Relaxed structures from a DFT study of S on Sb's site at the Al core of the 30° Shockley partial in AlSb (F-43m)

They can include metastable forms and reference structures, such as a clean host or a free molecule. Learned potentials proposed many of the starting structures, and made any amorphous part.

The defect in the dipole's cell (Al288SSb287, charge +1), relaxed in r2SCAN:
576
Lattice="23.3494 -21.4254 1.0394 22.1577 21.4254 -0.9375 0 0 17.4789" pbc="T T T"
Sb 13.621 10.25 -0.4
Al 16.159 11.134 -0.263
Al 31.289 11.138 -0.331
Sb 18.729 6.681 -0.212
Sb 26.308 6.669 -0.178
Al 21.253 7.566 -0.176
Al 28.824 7.554 -0.238
Sb 21.227 10.239 -0.19
Sb 28.783 10.226 -0.242
Al 23.75 11.128 -0.184
Sb 16.187 13.812 -0.234
Al 18.723 14.694 -0.156
Al 26.276 14.694 -0.18
Sb 23.866 3.11 -0.09
Al 18.796 4.008 -0.139
Al 26.382 3.995 -0.118
Sb 23.758 13.8 -0.146
Sb 18.797 17.367 -0.062
Sb 26.301 17.367 -0.096
Al 23.996 0.436 0.041
Al 16.572 0.453 0.047
Al 21.332 18.283 -0.036
Sb 14.117 -0.491 0.135
Al 14.142 -3.173 0.298
Al 29.267 -3.114 0.254
Sb 31.917 -7.558 0.421
Sb 34.469 -3.909 0.416
Al 11.684 -6.871 0.499
Al 34.45 -6.612 0.523
Sb 11.711 -4.24 0.507
Sb 9.134 -7.632 0.641
Al 6.646 -3.147 0.771
Al 37.031 -3.068 0.912
Sb 6.699 -0.455 0.932
Al 4.251 0.49 1.044
Sb 44.904 -0.464 1.166
Al 42.401 0.436 1.235
Sb 4.611 3.145 1.321
Sb 37.199 -0.41 1.369
Al 7.179 4.015 1.395
Sb 7.241 6.695 1.496
Al 37.58 4.074 1.615
Sb 37.619 6.737 1.654
Al 9.793 7.552 1.702
Sb 12.44 3.073 1.825
Sb 35.072 3.256 1.807
Al 32.583 7.619 1.806
Sb 32.551 10.279 1.837
Al 12.363 11.174 1.768
Sb 14.91 6.681 1.867
Sb 30.089 6.681 1.94
Sb 17.436 10.242 1.938
Sb 10.438 -0.671 1.996
Al 14.966 4.003 1.952
Al 30.156 4.004 2.006
Sb 22.525 6.675 2.014
Al 17.444 7.564 1.957
Al 25.046 7.556 2.006
Sb 25.009 10.229 1.994
Al 19.96 11.133 2.014
Al 27.528 11.117 1.952
Sb 19.986 13.803 2.034
Sb 27.521 13.787 1.986
Al 22.511 14.704 2.047
Sb 32.74 -0.451 2.118
Sb 20.073 3.114 2.067
Sb 27.648 3.111 2.072
Al 22.593 4.001 2.083
Sb 22.563 17.376 2.142
Al 25.087 18.286 2.116
Sb 25.294 -0.443 2.228
Al 20.235 0.444 2.244
Al 27.81 0.437 2.183
Sb 17.729 -0.452 2.292
Al 12.822 0.446 2.252
Sb 20.4 -18.307 2.396
Al 22.919 -17.393 2.358
Sb 22.992 -14.717 2.441
Al 22.988 -6.686 2.449
Sb 22.926 -4.011 2.376
Al 17.876 -3.126 2.404
Al 25.445 -3.118 2.385
Al 17.971 -13.808 2.505
Al 25.52 -13.823 2.451
Sb 17.972 -11.137 2.531
Sb 25.549 -11.145 2.481
Al 28.082 -10.257 2.527
Al 20.49 -10.249 2.483
Sb 20.468 -7.575 2.466
Sb 28.072 -7.577 2.499
Sb 15.375 -4.034 2.499
Sb 30.564 -4.008 2.479
Al 33.091 -3.075 2.53
Al 15.418 -6.71 2.55
Al 30.606 -6.685 2.58
Al 10.401 -3.285 2.618
Al 35.057 0.717 2.617
Sb 33.181 -11.176 2.694
Al 12.925 -10.292 2.677
Sb 12.917 -7.629 2.711
Sb 35.722 -7.555 2.743
Al 7.875 -6.755 2.84
Sb 7.886 -4.092 2.904
Al 38.269 -6.703 2.982
Al 8.166 0.459 3.001
Sb 38.33 -4.027 3.074
Al 40.896 -3.165 3.181
Sb 3.083 -0.459 3.237
Al 0.589 0.457 3.302
Sb 41.158 -0.492 3.405
Al 38.661 0.391 3.505
Sb 8.504 3.085 3.564
Sb 38.805 3.094 3.749
Al 11.082 3.914 3.944
Sb 11.079 6.619 3.917
Al 36.367 7.607 3.86
Al 33.87 4.177 4.003
Sb 33.827 6.816 3.995
Al 13.612 7.557 4.028
Sb 13.643 10.251 3.985
Al 31.287 11.137 4.045
Al 28.831 7.569 4.131
Sb 28.763 10.241 4.143
Al 16.19 11.141 4.124
Sb 16.179 13.818 4.149
Sb 16.254 3.113 4.178
Sb 31.425 3.107 4.175
Al 18.787 3.998 4.231
Sb 18.721 6.674 4.157
Sb 26.317 6.674 4.187
Al 21.249 7.556 4.187
Sb 21.242 10.229 4.23
Al 23.76 11.133 4.177
Sb 23.769 13.806 4.219
Al 18.725 14.66 4.234
Al 26.291 14.702 4.185
Al 31.52 0.41 4.328
Sb 23.862 3.141 4.293
Al 26.384 3.999 4.251
Sb 18.784 17.344 4.336
Sb 26.343 17.379 4.269
Al 21.31 18.278 4.34
Sb 29.018 -0.459 4.411
Sb 21.534 -0.447 4.418
Al 16.407 0.448 4.444
Al 24.032 0.459 4.406
Sb 24.166 -18.291 4.538
Al 19.146 -17.403 4.596
Al 26.702 -17.384 4.553
Sb 26.782 -14.708 4.641
Al 21.731 -13.824 4.633
Sb 24.257 -7.579 4.642
Sb 19.149 -4.016 4.586
Sb 26.727 -4.018 4.589
Al 21.659 -3.121 4.553
Al 29.254 -3.121 4.63
Sb 13.878 -0.471 4.562
Sb 19.214 -14.723 4.672
Al 29.321 -13.821 4.709
Sb 21.749 -11.146 4.665
Sb 29.362 -11.138 4.728
Al 16.717 -10.257 4.729
Al 24.275 -10.255 4.662
Sb 16.696 -7.586 4.719
Al 19.208 -6.691 4.653
Al 26.785 -6.693 4.67
Al 14.098 -3.142 4.673
Sb 14.21 -11.163 4.826
Al 31.903 -10.248 4.847
Sb 31.917 -7.554 4.79
Sb 34.483 -3.905 4.779
Al 11.623 -6.699 4.878
Al 34.45 -6.609 4.888
Sb 11.588 -4.001 4.892
Sb 9.123 -7.62 5.013
Al 6.712 -3.155 5.136
Sb 6.978 -0.473 5.241
Al 35.116 0.717 5.232
Al 37.065 -3.098 5.259
Al 4.449 0.455 5.376
Sb 44.822 -0.466 5.563
Al 42.325 0.446 5.642
Sb 37.431 -0.475 5.717
Sb 4.64 3.128 5.68
Al 7.197 4.004 5.745
Sb 7.25 6.687 5.852
Al 37.608 4.077 5.954
Sb 37.629 6.739 6.023
Sb 35.117 3.234 6.132
Al 9.796 7.552 6.063
Al 12.347 11.18 6.127
Sb 12.404 3.051 6.22
Sb 14.899 6.667 6.244
Al 32.581 7.627 6.207
Sb 32.558 10.285 6.214
Al 14.951 3.983 6.332
Al 30.15 4.006 6.341
Sb 30.087 6.682 6.307
Al 17.436 7.555 6.323
Sb 17.479 10.231 6.344
Al 27.492 11.113 6.348
Sb 20.082 3.126 6.434
Sb 27.645 3.108 6.439
Sb 22.514 6.737 6.406
Al 25.057 7.55 6.373
Sb 24.947 10.219 6.387
Sb 20.008 13.762 6.439
Sb 27.506 13.778 6.362
Al 22.517 14.704 6.408
Sb 32.96 -0.391 6.471
Al 22.588 4.034 6.476
Al 20.027 11.085 6.464
Sb 22.571 17.374 6.503
Al 25.095 18.285 6.471
Sb 25.267 -0.453 6.613
Sb 17.762 -0.449 6.594
Al 27.77 0.435 6.583
Al 20.261 0.451 6.579
Al 22.908 -17.39 6.733
Sb 20.385 -18.3 6.77
Sb 22.986 -14.713 6.812
Al 25.513 -13.814 6.824
Sb 20.467 -7.575 6.842
Al 22.987 -6.689 6.822
Sb 15.38 -4.036 6.839
Sb 22.923 -4.015 6.752
Sb 30.589 -3.986 6.844
Al 17.88 -3.124 6.759
Al 25.442 -3.126 6.755
Al 12.668 0.431 6.805
Al 17.979 -13.805 6.872
Sb 17.977 -11.134 6.907
Sb 25.548 -11.137 6.851
Al 20.493 -10.249 6.856
Al 28.082 -10.248 6.902
Sb 28.081 -7.568 6.869
Al 15.426 -6.711 6.904
Al 30.616 -6.669 6.948
Al 33.12 -3.039 6.888
Al 12.931 -10.294 7.009
Sb 12.923 -7.632 7.004
Sb 33.172 -11.177 7.056
Sb 35.711 -7.55 7.113
Al 7.865 -6.769 7.222
Al 10.373 -3.281 7.195
Sb 7.86 -4.11 7.313
Al 38.254 -6.691 7.363
Sb 38.305 -4.013 7.469
Sb 3.128 -0.456 7.53
Al 40.865 -3.138 7.554
Al 0.629 0.458 7.617
Al 8.002 0.482 7.559
Sb 10.372 -0.663 7.808
Sb 41.059 -0.462 7.822
Al 38.552 0.472 7.965
Sb 8.463 3.112 7.955
Sb 38.787 3.146 8.135
Al 36.364 7.613 8.226
Al 11.056 3.927 8.325
Al 33.869 4.055 8.347
Sb 11.065 6.628 8.289
Sb 13.614 10.251 8.338
Sb 33.853 6.727 8.353
Al 13.602 7.558 8.399
Al 31.289 11.14 8.408
Sb 16.302 3.147 8.546
Sb 31.391 3.134 8.533
Sb 18.756 6.749 8.528
Al 28.829 7.55 8.501
Sb 28.78 10.222 8.497
Al 16.148 11.139 8.476
Sb 16.181 13.816 8.506
Al 31.607 0.471 8.615
Sb 23.87 3.118 8.649
Al 18.834 4.047 8.601
Al 26.39 3.994 8.621
Sb 26.311 6.667 8.561
Al 21.258 7.71 8.562
S 21.232 10.237 8.553
Al 23.623 11.074 8.558
Sb 23.705 13.751 8.594
Al 18.714 14.705 8.586
Al 26.252 14.651 8.56
Sb 26.28 17.335 8.643
Sb 29.098 -0.449 8.745
Sb 18.793 17.375 8.679
Al 21.33 18.285 8.704
Sb 21.488 -0.449 8.799
Al 23.997 0.439 8.781
Al 16.585 0.479 8.786
Sb 24.176 -18.291 8.898
Al 26.712 -17.387 8.908
Al 21.646 -3.123 8.923
Sb 14.128 -0.473 8.874
Al 19.146 -17.396 8.976
Sb 19.213 -14.717 9.046
Sb 26.786 -14.711 9
Al 21.731 -13.821 9.007
Sb 21.754 -11.144 9.036
Al 24.278 -10.252 9.035
Sb 24.265 -7.576 9.012
Al 19.195 -6.689 9.024
Al 26.792 -6.687 9.039
Sb 19.132 -4.013 8.957
Sb 26.739 -4.01 8.956
Al 14.148 -3.16 9.037
Al 29.269 -3.116 8.993
Al 29.327 -13.832 9.072
Sb 29.363 -11.146 9.096
Al 16.706 -10.256 9.099
Sb 16.679 -7.583 9.092
Sb 14.187 -11.141 9.196
Al 31.902 -10.252 9.216
Sb 31.911 -7.557 9.161
Al 11.688 -6.866 9.238
Sb 11.717 -4.235 9.246
Sb 34.463 -3.906 9.155
Al 34.441 -6.608 9.262
Sb 9.135 -7.631 9.381
Al 6.631 -3.167 9.511
Al 37.023 -3.062 9.651
Sb 6.694 -0.469 9.67
Al 4.251 0.486 9.784
Sb 44.901 -0.462 9.906
Al 42.4 0.444 9.974
Sb 37.194 -0.405 10.108
Sb 4.611 3.143 10.06
Al 7.178 4.014 10.134
Sb 7.239 6.694 10.235
Al 37.58 4.077 10.355
Sb 37.62 6.739 10.394
Al 9.79 7.552 10.441
Sb 35.072 3.258 10.549
Al 32.587 7.617 10.543
Al 12.35 11.177 10.5
Sb 12.444 3.076 10.564
Sb 14.91 6.684 10.606
Sb 17.481 10.237 10.633
Sb 32.559 10.278 10.568
Al 20.03 11.082 10.624
Sb 10.439 -0.67 10.733
Al 14.971 4.006 10.693
Al 30.161 4 10.743
Sb 22.511 6.736 10.734
Sb 30.093 6.677 10.678
Al 17.443 7.563 10.707
Al 25.054 7.55 10.747
Sb 24.95 10.22 10.717
Al 27.495 11.117 10.666
Sb 20.004 13.76 10.729
Sb 27.512 13.783 10.727
Sb 20.076 3.125 10.81
Sb 27.653 3.108 10.81
Al 22.583 4.032 10.798
Al 22.51 14.704 10.796
Sb 32.74 -0.451 10.859
Al 27.813 0.435 10.92
Sb 22.56 17.374 10.88
Al 25.085 18.279 10.856
Sb 25.3 -0.451 10.96
Sb 17.732 -0.443 11.03
Al 12.823 0.449 10.992
Al 20.239 0.45 10.982
Sb 20.401 -18.301 11.136
Al 22.921 -17.392 11.098
Sb 22.928 -4.013 11.115
Al 17.879 -3.12 11.142
Al 25.448 -3.125 11.121
Sb 22.992 -14.716 11.181
Al 17.973 -13.807 11.245
Al 25.519 -13.822 11.191
Sb 25.547 -11.145 11.222
Al 20.492 -10.249 11.223
Sb 20.47 -7.575 11.205
Sb 28.071 -7.579 11.24
Al 22.99 -6.688 11.188
Sb 15.378 -4.029 11.237
Sb 30.563 -4.008 11.22
Sb 17.975 -11.136 11.272
Al 28.08 -10.257 11.27
Al 15.42 -6.707 11.288
Al 30.604 -6.685 11.321
Al 33.089 -3.074 11.272
Sb 33.172 -11.176 11.429
Al 12.931 -10.291 11.413
Sb 12.92 -7.627 11.449
Al 10.399 -3.285 11.355
Al 35.055 0.72 11.36
Sb 35.715 -7.552 11.479
Al 7.871 -6.758 11.577
Sb 7.883 -4.095 11.643
Al 38.261 -6.695 11.719
Al 8.163 0.455 11.738
Sb 38.324 -4.02 11.81
Al 40.886 -3.146 11.913
Sb 3.082 -0.464 11.975
Al 0.59 0.457 12.041
Sb 41.152 -0.478 12.141
Al 38.654 0.398 12.245
Sb 8.504 3.082 12.301
Sb 38.803 3.099 12.49
Al 36.367 7.607 12.6
Al 11.081 3.914 12.681
Al 33.869 4.178 12.744
Sb 11.079 6.619 12.654
Sb 33.827 6.817 12.735
Sb 13.648 10.252 12.695
Al 13.613 7.557 12.769
Sb 28.762 10.239 12.848
Al 16.195 11.143 12.833
Al 31.286 11.136 12.766
Sb 16.253 3.112 12.919
Sb 31.425 3.107 12.916
Sb 18.722 6.673 12.902
Sb 26.316 6.672 12.93
Al 21.249 7.555 12.943
Al 28.83 7.567 12.864
Sb 21.241 10.229 12.866
Al 23.759 11.132 12.933
Sb 16.18 13.819 12.872
Al 18.726 14.662 12.944
Al 26.291 14.701 12.932
Sb 23.862 3.137 12.998
Al 18.787 3.997 12.979
Al 26.383 3.997 12.985
Sb 23.769 13.805 12.964
Sb 18.783 17.346 13.045
Sb 26.343 17.378 13.01
Al 31.519 0.411 13.069
Al 24.033 0.456 13.128
Al 21.309 18.279 13.08
Sb 29.018 -0.459 13.152
Sb 21.535 -0.449 13.155
Al 16.407 0.447 13.185
Sb 24.166 -18.291 13.278
Al 19.146 -17.401 13.337
Al 26.703 -17.384 13.292
Sb 19.15 -4.017 13.323
Sb 26.728 -4.018 13.329
Al 21.66 -3.123 13.29
Sb 13.878 -0.471 13.301
Sb 19.213 -14.721 13.413
Sb 26.782 -14.708 13.38
Al 21.731 -13.823 13.374
Al 29.321 -13.82 13.449
Sb 21.749 -11.145 13.406
Al 24.275 -10.255 13.404
Sb 24.257 -7.579 13.383
Al 19.208 -6.691 13.391
Al 26.786 -6.693 13.411
Al 14.097 -3.142 13.411
Al 29.254 -3.121 13.371
Sb 29.363 -11.137 13.469
Al 16.717 -10.257 13.468
Sb 16.696 -7.586 13.457
Sb 31.917 -7.554 13.53
Sb 34.483 -3.904 13.52
Sb 14.209 -11.162 13.565
Al 31.904 -10.248 13.588
Al 11.622 -6.699 13.614
Al 34.451 -6.608 13.63
Sb 11.588 -4 13.629
Sb 9.123 -7.621 13.748
Al 6.712 -3.155 13.876
Al 37.064 -3.097 14
Sb 6.978 -0.473 13.98
Al 35.114 0.719 13.975
Al 4.449 0.456 14.114
Sb 44.822 -0.465 14.3
Al 42.324 0.448 14.38
Sb 4.642 3.128 14.418
Sb 37.429 -0.474 14.457
Al 7.198 4.006 14.482
Sb 7.252 6.689 14.591
Al 37.606 4.078 14.696
Sb 37.627 6.74 14.765
Al 9.799 7.553 14.802
Sb 35.115 3.236 14.874
Al 32.576 7.628 14.945
Sb 32.547 10.286 14.946
Al 12.367 11.178 14.86
Sb 12.398 3.047 14.957
Sb 14.898 6.662 14.982
Sb 30.082 6.685 15.045
Sb 17.433 10.233 15.039
Al 14.943 3.978 15.072
Al 30.144 4.009 15.079
Sb 22.527 6.674 15.127
Al 17.434 7.554 15.072
Al 25.049 7.554 15.114
Sb 25.008 10.226 15.108
Al 19.958 11.127 15.078
Al 27.526 11.112 15.061
Sb 19.99 13.797 15.134
Sb 27.515 13.78 15.103
Sb 32.959 -0.39 15.213
Sb 20.08 3.113 15.176
Sb 27.639 3.11 15.178
Al 22.598 3.999 15.189
Al 22.514 14.702 15.157
Sb 22.572 17.375 15.239
Al 25.095 18.291 15.211
Sb 17.759 -0.458 15.333
Sb 25.263 -0.45 15.345
Al 20.258 0.443 15.316
Al 27.767 0.436 15.321
Sb 20.385 -18.299 15.51
Al 22.909 -17.389 15.472
Sb 22.922 -4.014 15.491
Al 17.878 -3.131 15.497
Al 25.44 -3.123 15.492
Al 12.666 0.428 15.544
Sb 22.987 -14.713 15.552
Al 17.977 -13.805 15.613
Al 25.514 -13.813 15.563
Sb 17.974 -11.134 15.647
Sb 25.55 -11.136 15.592
Al 20.492 -10.249 15.596
Al 28.085 -10.247 15.643
Sb 20.466 -7.575 15.581
Sb 28.082 -7.566 15.611
Al 15.423 -6.715 15.642
Al 22.986 -6.689 15.562
Sb 15.377 -4.041 15.578
Sb 30.589 -3.985 15.585
Al 33.121 -3.039 15.63
Al 12.923 -10.296 15.745
Sb 12.919 -7.634 15.742
Al 30.618 -6.668 15.69
Sb 33.186 -11.176 15.791
Sb 35.719 -7.552 15.85
Al 10.375 -3.28 15.933
Al 7.869 -6.766 15.959
Al 38.264 -6.696 16.1
Sb 7.864 -4.106 16.051
Sb 38.311 -4.018 16.205
Al 40.874 -3.151 16.285
Sb 3.128 -0.451 16.268
Al 8.004 0.488 16.296
Al 0.628 0.459 16.355
Sb 10.37 -0.663 16.549
Sb 41.062 -0.472 16.558
Al 38.556 0.467 16.704
Sb 8.464 3.116 16.693
Sb 38.788 3.142 16.874
Sb 11.067 6.628 17.028
Al 36.36 7.614 16.967
Al 11.056 3.928 17.064
Al 33.865 4.057 17.087
Sb 33.848 6.729 17.093
Al 13.604 7.556 17.138
Sb 16.274 3.111 17.284
Sb 31.386 3.138 17.273
Al 31.603 0.474 17.355
Sb 21.486 -0.453 17.538
Sb 29.094 -0.447 17.485
Sb 24.177 -18.29 17.637
Al 26.713 -17.386 17.647
Al 19.146 -17.397 17.716
Sb 26.788 -14.709 17.739
Al 21.731 -13.821 17.746
Sb 19.13 -4.016 17.696
Sb 26.735 -4.004 17.696
Al 21.643 -3.125 17.662
Sb 19.213 -14.718 17.786
Al 29.33 -13.831 17.811
Sb 21.754 -11.144 17.775
Sb 29.372 -11.145 17.834
Al 16.699 -10.258 17.839
Al 24.278 -10.251 17.774
Sb 16.676 -7.584 17.831
Sb 24.264 -7.574 17.752
Al 19.192 -6.691 17.763
Al 26.791 -6.682 17.779
Sb 14.178 -11.141 17.935
Al 31.915 -10.253 17.955
